revPBE run on Cr3RuAs4 (P2/m) finished: net magnetic moment = 1.0 μB per atom
PBE0@PBE run on ordered Al0.5Ga0.5P0.5As0.5 (Pmm2) finished: theoretical smallest direct gap = 2.754 eV
DFT-LDA run on HfSnO4 (Cmmm) finished: hole mass (harmonic mean over directions) = 1.637 m_e
DFT (PBE) run on Cd2HgS3 (Imm2) finished: lowest optical phonon at the zone centre (negative if imaginary) = 32.09 cm⁻¹